First-principles data

TiVSi4 (F222)
functional: LDA
DOS near E_F (about ±0.2 eV): 0.336 states/eV per atom

MgAl4 (R-3m), (10-11) surface, 10.1 Å film
functional: LDA
remark: doubtful
DOS near E_F (about ±0.2 eV): 0.409 states/eV per atom

(0001)-oriented CrSi2-type tantalum digermanide surface, 9.0 Å film
functional: PBEsol
DOS near E_F (about ±0.2 eV): 0.807 states/eV per atom

NbCd3 (Pm-3m, #221)
functional: PBE
DOS near E_F (about ±0.2 eV): 0.419 states/eV per atom
mean Fermi speed: 4.808 10⁵ m/s